Crystal & Symmetry & Case & Theory & Remark & Result \\
\hline
(01-12) Bi4 Pb3 Pd3 surface & No. 148 & - & r2SCAN+rVV10 & - & surface energy 0.67 J/m² \\
Al1 O4 Ta1 & No. 86 & - & r2SCAN & - & shear modulus 44 GPa; Young's modulus 116 GPa \\
CuSbF6 & R-3 & - & r2SCAN & - & density 4.18 g/cm³; energy above competing phases 58 meV/atom; cohesive energy 3.64 eV/atom \\
Nb1 Sb4 Ti1 Zn2 Zr8 & No. 5 & - & r2SCAN+rVV10 & - & mean energy of a set of vacancies 2.05 eV \\
Ti5SiSb3 & Cmcm & - & r2SCAN & - & formation energy -0.50 eV per atom \\
LaPtAs & P63/mmc & - & r2SCAN & - & bulk modulus 110 GPa \\
Ge1 O8 Zr3 & No. 215 & - & r2SCAN & - & formation energy -3.28 eV per atom \\
La2 O6 Te1 & No. 150 & - & G0W0@r2SCAN & - & calculated excess of the least direct gap over the band gap by G0W0, before the exciton 0.00 eV \\
(100) Al2 Mn3 O12 Si3 surface & No. 230 & - & r2SCAN+U & may be polar & surface energy 1.67 J/m² \\
As1 Ge1 Hf2 S4 & No. 164 & - & DD-r2SCANH with spin-orbit coupling & - & excess of the least direct gap over the band gap by DD-r2SCANH 0.71 eV \\
ordered Rb$_{0.25}$Na$_{0.5}$Li$_{0.25}$ScO$_2$ & No. 166 & - & HSE06 & - & formation energy -2.94 eV per atom \\
F1 Ge1 Nb1 O3 & No. 14 & - & r2SCAN+rVV10 & - & density 4.71 g/cm³; energy above competing phases 79 meV/atom; cohesive energy 5.85 eV/atom \\
2H-CuScO2 & P63/mmc & - & r2SCAN & - & shear modulus 49 GPa; Young's modulus 133 GPa \\
Al1 La4 Te3 & No. 221 & - & r2SCAN & - & density 5.89 g/cm³; energy above competing phases 19 meV/atom; cohesive energy 4.74 eV/atom; states at Fermi level 0.35 per eV per atom \\
BaTaSbO6 & P312 & - & r2SCAN & - & net magnetic moment 0.00 μB per atom \\
Cd2AlSbO6 & P21/c & - & r2SCAN & - & density 7.17 g/cm³; energy above competing phases 23 meV/atom; cohesive energy 4.44 eV/atom \\
ordered BaHf$_{0.5}$Ti$_{0.5}$O$_3$ & No. 225 & point defect Na$_{i}$ & r2SCAN, against HSE06's band edges & - & defect's donor level, below the conduction-band bottom 0.30 eV; defect's deepest level, from the nearer band edge 0.30 eV \\
CsBa8O8 & Cmmm & - & r2SCAN+rVV10 & - & density 5.09 g/cm³; energy above competing phases 85 meV/atom; cohesive energy 5.01 eV/atom; states at Fermi level 0.08 per eV per atom \\
C2 Hf1 V2 & No. 166 & - & r2SCAN & - & density 8.73 g/cm³; energy above competing phases 132 meV/atom; cohesive energy 6.83 eV/atom; states at Fermi level 0.35 per eV per atom \\
Cd2 Ge1 S4 & No. 82 & point defect V$_{S}$ & the study of a defect in HSE06 (on r2SCAN's structures) & - & defect's donor level by HSE06, below the conduction-band bottom 1.68 eV; defect's acceptor level by HSE06, above the valence-band top 2.62 eV; distance of the anion vacancy's deepest level from a band edge, by HSE06 1.13 eV \\
B1 O3 Rh1 & No. 190 & - & HSE06 & - & calculated band gap 2.90 eV \\
(201) Ca2 O4 Ru1 surface & No. 55 & - & r2SCAN & - & surface energy 0.98 J/m² \\
CsBa2La4Al3Ti2Ta2O22 & P21/c & - & r2SCAN & - & formation energy -3.44 eV per atom \\
Cd2SnSiP4 & I-4 & - & r2SCAN & - & formation energy -0.23 eV per atom \\
Al1 Cr4 Na1 Te8 & No. 216 & - & r2SCAN & - & volume 28.2 Å³ per atom \\
Cd2 F9 H6 N3 Zn4 & No. 31 & - & HSEsol & - & calculated band gap 4.58 eV \\
CoRu3 & P-6m2 & - & r2SCAN & - & formation energy 0.11 eV per atom \\
(201) Co2 In1 Th2 surface & No. 127 & - & RPBE & - & adsorption energy of N by RPBE -1.07 eV \\
(102) Be1 Te2 Zn1 surface & No. 122 & - & RPBE & on (102), O next to Be, H to Te & barrier to splitting gaseous H2O in RPBE 0.03 eV; barrier to splitting adsorbed H2O in RPBE 0.76 eV; transition-state energy for splitting H2O in RPBE 0.03 eV; energy of H2O's fragments side by side in RPBE -0.07 eV \\
L12-ordered Fe$_3$Pt & - & element: Pt & r2SCAN & - & surface energy of the lowest termination of the easiest face 1.71 J/m²; work function of the lowest termination of the easiest face 5.03 eV; share of Pt in the easiest face as seen from above 62 % \\
(001) Al3 Rb1 Sb2 Te2 surface & No. 119 & - & r2SCAN+rVV10 & - & semilocal ionisation energy 2.02 eV; semilocal electron affinity 0.51 eV \\
Cs1 S6 Se8 Sn7 & No. 148 & - & r2SCAN+rVV10 & - & shear modulus 12 GPa; Young's modulus 31 GPa \\